{"formula": "surface reaction SiCl2SiCl3* → SiCl3* + SiCl2* on the Si termination of HfSi(210) indexed with b < c < a", "xc": "harmonic transition-state theory on r²SCAN+rVV10//rev-vdW-DF2", "remark": "the same calculation in rev-vdW-DF2 missed its lab check on barriers; the saddle is mainly another motion than the bond's breaking; further bonds break past the saddle", "log10 of the forward rate constant in s⁻¹ (200 °C)": 1.8, "log10 of the forward rate constant in s⁻¹ (300 °C)": 3.9, "log10 of the forward rate constant in s⁻¹ (400 °C)": 5.4, "log10 of the backward rate constant in s⁻¹ (300 °C, per site at unit coverages)": -2.1}